Simulation summary

Q: What does rev-vdW-DF2 give for SnGeSSe3 (space group Pm, no. 6)?
A: The energy of mixing ΔE_mix (reference states: Sn2SSe3 and Ge2SSe3, both in space group Pmn21) is 17.40 meV atom⁻¹.